Computed values

r²SCAN+D3(BJ) run on h-gallium monotelluride, free-standing 2D crystal, 3 layers finished: cleaving energy = 0.2 J/m²